| compound | symmetry | system | method | remark | net spin moment of the cell [μB] | largest spin moment on one atom [μB] |
|---|---|---|---|---|---|---|
| rhombohedral MgZnAl₄O₈ | #160 | neutral V(Al) defect (4-fold site), 56-atom simulation cell | r2SCAN meta-GGA | - | 2.998 | 0.253 |
| SnGeSi2O8 | Pm | N substituting for O (site 2 of 8), 6.25% N | GGA-PBEsol | - | 0.999 | 0.535 |
| rhombohedral LiRuBi₂O₆ | #146 | neutral V(Bi) defect (site 1 of 2), 30-atom simulation cell | HSE06 hybrid DFT | not the ground state | 6 | 1.840 |
| trigonal InGa₂Al₃P₆ | #156 | neutral V(In) defect, 48-atom simulation cell | r2SCAN meta-GGA | doubtful: the moment doesn't fit the electron count, so bands are partly filled on this k-mesh | 1.157 | 0.431 |
| perovskite YVO₃ | #62 | H(O) defect (4-fold site), on 1 of 24 sublattice sites | r2SCAN meta-GGA | - | 17 | 1.774 |
| Ba3MoO6 | R-3 | Nb substituting for Mo (site 2 of 2), 1 in 4 | vdW-DF-cx | - | 1 | 0.089 |
| Pb3O4 | P42/mbc | Tl substituting for Pb (3-fold site), 1 in 12 | N12 | - | 0.999 | 0.222 |
| orthorhombic Sr₂CdO₃ | #71 | neutral V(Sr) defect, 30-atom simulation cell | GGA-PBEsol | - | 2 | 0.220 |
| tetragonal TiS₂ | #141 | Re(Ti) defect, on 1 of 8 sublattice sites | r2SCAN meta-GGA | doubtful: the moment doesn't fit the electron count, so bands are partly filled on this k-mesh | 2.222 | 1.309 |
| monoclinic La₂SiO₅ | - | Fe(Si) defect, on 1 of 4 sublattice sites | r²SCAN+rVV10 | - | 4 | 2.901 |
| Ga9Al16Pb2P18As9 | Imm2 | middle pair | GGA-PBEsol | doubtful | 0.354 | 0.019 |
| rhombohedral ordered InSe₀.₇₅S₀.₂₅ | #160 | neutral V(In) defect (site 4 of 4), 32-atom simulation cell | rVV10 | doubtful | 0.197 | 0.050 |